{"formula": "Ti(HCl)(NH)* fragmentation step giving Ti(NH)* + HCl* on a TiN(100) slab with an N/Ti mixed termination", "xc": "r2SCAN+rVV10//rev-vdW-DF2", "remark": "the same calculation in rev-vdW-DF2 missed its lab check; freeing the products takes more than this barrier; only an estimate, as no saddle converged; a reactant or product has no intact minimum; further bonds break past the saddle", "transition-state energy relative to the adsorbed reactant [eV]": 0.34}
{"formula": "adsorbate-free Si(001)-(2×1) strained biaxially by −1.5% in the surface plane", "case": "reaction Si2H6(g) → SiH3* + SiH3* (dissociative adsorption; the two halves go to facing atoms of two dimer rows) at whichever two nearby dimer atoms give the lowest path (bare Si and bare Si), lateral cell area of 2.29 nm²", "xc": "transition-state theory on RPBE//r2SCAN+rVV10", "remark": "r2SCAN+rVV10 missed its lab check on barriers; a state with two lone dangling bonds may have a lower, spin-polarized form", "lg(r/s⁻¹) per free surface site, gas → TS, 1 Torr, 400 °C": -4.5, "lg(r/s⁻¹) per free surface site, gas → TS, 1 Torr, 600 °C": -2.9, "lg(r/s⁻¹) per free surface site, gas → TS, 1 Torr, 800 °C": -2.0, "lg(r/s⁻¹) per free surface site, gas → TS, 1 Torr, 1000 °C": -1.3}
{"formula": "amorphous In-Ga-Zn oxide (In:Ga:Zn = 4:2:3)", "case": "O atom (neighbours In at 2.01 Å (which has 4 O), In at 2.17 Å (6 O), In at 2.30 Å (6 O), Zn at 2.32 Å (5 O); 2.28 Å from the defect) at an O vacancy (charge +2; the missing O was bonded to 2 In and 1 Zn; nearest metals Zn at 2.0 Å, In at 2.4 Å, In at 2.6 Å, In at 3.1 Å and Zn at 3.1 Å)", "xc": "LAK ΔSCF on r2SCAN geometries", "remark": "not checked against measurements; a learned potential made the glass; without the cell's charged background, about 0.2 eV higher per unit of positive charge", "O 1s BE shift vs. mean O BE of the defect-free film [eV]": 0.14}
{"formula": "B interstitial at the coincidence-lattice interface between Si-terminated CoSi2(111) and Ti(0001)", "case": "0.86 nm² of interface per solute atom, supercell with 7:12 surface cells, rotation angle 10.9°, in-plane strains in Ti of -2.2% and -2.2%", "xc": "RPBE", "remark": "the same calculation in r2SCAN missed its lab check; an idealized interface, with no sites tried inside the Ti; the partner has distorted; the fracture surfaces are metastable; the interface was relaxed in a higher electronic state; the conductor would break within itself first", "Rice-Wang ΔW_sep per solute, solute retained on the cleaved CoSi2 surface (< 0 embrittling) [eV]": 1.48}
{"formula": "shorted thin-film capacitor of wurtzite-structured AlN(0001) with O-terminated IrO2(101) as top and bottom electrodes", "case": "8 cation planes thick, rutile IrO2 strained to fit the film, single domain, polarized from bottom to top, with one N moved from the film's outermost layer into the electrode at the bottom interface, one per 50 Å², neutral cell, planes counted from the interface that the polarization points away from", "xc": "r2SCAN+rVV10", "remark": "not checked against measurements; an electrode reconstructed; the vacancy moved or changed its form; the defect is spread over several sites", "PDOS of cation plane 7 at the Fermi level [per eV per cation]": 0.0026, "PDOS of cation plane 8 at the Fermi level [per eV per cation]": 0.0083}
{"formula": "amorphous GaZnO_x (Ga/Zn = 1/5)", "case": "O atom (neighbours Ga at 1.89 Å (which has 4 O), Zn at 1.89 Å (3 O), Zn at 2.01 Å (4 O), Zn at 2.06 Å (4 O)), pristine structure from quench run 2", "xc": "LAK ΔSCF on r2SCAN geometries", "remark": "not checked against measurements; a learned potential made the glass", "O 1s BE shift vs. mean O BE of the defect-free film [eV]": 0.68}
{"formula": "an isolated pair of neutral N and Tc atoms", "case": "lowest electronic state found, relative to the separate atoms", "xc": "scalar-relativistic PBE0", "remark": "not checked against measurements", "potential energy of interaction with the atoms 0.15 Å apart [eV]": 9892.7, "potential energy of interaction with the atoms 0.2 Å apart [eV]": 5827.4, "potential energy of interaction with the atoms 0.25 Å apart [eV]": 3680.2, "potential energy of interaction with the atoms 0.3 Å apart [eV]": 2409.5, "potential energy of interaction with the atoms 0.35 Å apart [eV]": 1634.4, "potential energy of interaction with the atoms 0.4 Å apart [eV]": 1148.0}
{"formula": "gaseous Y(SiH3)Cl2", "case": "name: dichloro(silyl)yttrium", "xc": "CCSD(T)//ωB97X-D3(BJ)", "remark": "not checked against measurements", "vertical ionisation energy (VIE) [eV]": 8.99, "adiabatic ionisation energy [eV]": 8.22, "vertical EA [eV]": 1.42, "adiabatic electron affinity E_ea [eV]": 1.61, "anion vertical electron detachment energy (VEDE) [eV]": 1.74}
{"formula": "a-HfO2 (6.7 OH/nm²)", "case": "surface Hf atom (bonded to 7 O, and to O of the adsorbate; 3.3 Å below the adsorbate-free surface's top heavy atom) beside reacted MeSO3H (split into CH3O3S (on Hf) and H (on O)), θ = 0.84 nm⁻²", "xc": "r2SCAN ΔSCF on r2SCAN+rVV10 geometries", "remark": "its lab check passed, but had no case like this; one small patch, and a learned potential made the glass; its calibration, in a metal, may not carry over; other products may be lower; less sure for a transition metal in a compound", "Hf 4f7/2 XPS peak position on a binding-energy scale zeroed at the adsorbate-free surface's vacuum level and calibrated with one measured line [eV]": 20.94}
{"formula": "amorphous SiO2 with 4.1 OH per nm²", "case": "reaction O-H* + Ru(tmm)(CO)3 → O-Ru(CO)3(tmm·H)* (Ru(tmm)(CO)3 = tricarbonyl(trimethylenemethane)ruthenium) at a full inhibitor layer of 1,2,4-triazole (bound by triazole + OH* → C2H2N3* + H2O; 3.4 per nm²), 1.45 nm² cell, gas at 10 Pa", "xc": "transition-state theory on r2SCAN+rVV10", "remark": "not checked against measurements; an unconfirmed saddle; one patch of a glass that a learned potential made; the product can fall back, so it assumes a further step that takes 1 s; the slab has a lower form; with estimated vibrations", "log10 of net reaction events per site per second at 150 °C, disregarding competing reactions": -34.9, "log10 of net reaction events per site per second at 250 °C, disregarding competing reactions": -31.0, "log10 of net reaction events per site per second at 350 °C, disregarding competing reactions": -28.3}
{"formula": "amorphous InGaO_x (In/Ga = 2/1)", "case": "In atom (neighbours O at 2.17, 2.23, 2.23, 2.25 and 2.29 Å; H at 1.86 Å; nearest metal In at 3.19 Å; 1.86 Å from the defect) at an O vacancy holding two H (charge 0; as two H on metals; the missing O was bonded to 4 In; nearest metals In at 2.1 Å, In at 2.2 Å, In at 2.6 Å, In at 2.6 Å and In at 3.5 Å)", "xc": "r²SCAN", "remark": "such values missed their lab check, which had only other elements; a learned potential made the glass", "indium-115 quadrupolar coupling C_Q [MHz]": 132, "asymmetry η_Q of the quadrupole coupling tensor": 0.65}
{"formula": "amorphous In-Zn oxide (In:Zn = 1:5)", "case": "metal with a share of the trapped electrons at an O vacancy (charge 0)", "xc": "HSE06 on r2SCAN geometries", "remark": "such values missed their lab check; a learned potential made the glass; some sites may ionize in a larger cell", "zinc-67 quadrupolar coupling magnitude C_Q averaged across 9 sites where the atom is zinc [MHz]": 17.9, "smallest absolute ⁶⁷Zn quadrupole coupling constant C_Q among 9 sites occupied by Zn [MHz]": 9.6, "unsigned ⁶⁷Zn QCC (C_Q), max. over 9 Zn sites [MHz]": 42.4, "1σ spread in the magnitude of C_Q(⁶⁷Zn) across 9 Zn sites [MHz]": 9.7}
{"formula": "polar orthorhombic ZrO2 with Ti substituting for 6.25% of the cations", "case": "-1% biaxially strained (001) film, disorder represented by a single Zr30Ti2O64 SQS, concerted polarization flip via Pbcm as the oxygens pass between cations from one side of their plane to the other", "xc": "r²SCAN", "remark": "not checked against measurements", "polarization reversal barrier [meV per formula unit]": 125.4, "energy offset of the reversed-polarization state from the starting state, without dopant migration [meV per formula unit]": 0.1, "switched charge density along c divided by two (P_s) [μC/cm²]": 68.0}
{"formula": "cubic boron nitride", "sg": "F-43m", "case": "C replacing B next to C replacing B, Cs geometry, charge q = +1", "xc": "r²SCAN", "defect bond length d_C-N (shortest) [Å]": 1.420, "mean C–N distance over 3 neighbors of the defect C with the longer nearest-N distance [Å]": 1.455, "total spin moment m_spin [μ_B]": 1}
{"formula": "P substituting for Ni at the Σ5 (210)[001] symmetric tilt grain boundary in fluorite NiSi2", "case": "substituting on the most compressed Ni site, one solute atom per 1.30 nm²", "xc": "r²SCAN", "remark": "not checked against measurements; a lower, rearranged form isn't counted", "segregation energy relative to a substitutional site in bulk NiSi2 (negative = favorable segregation) [eV]": -0.43}
{"formula": "4H-silicon carbide", "case": "Ca replacing Si, Si(k) site, total magnetization 2 μ_B (q = 0) and 1 μ_B (q = -1)", "xc": "HISS + one-dimensional multiphonon theory with HSE06 coupling", "remark": "the spin is unsure; from an extrapolated curve; other routes probably dominate; such values missed their lab check badly, and real capture can be far faster", "σ_p(T = 300 K) for direct multiphonon capture of a hole at a defect of charge -1 [cm²]": 1.6e-16}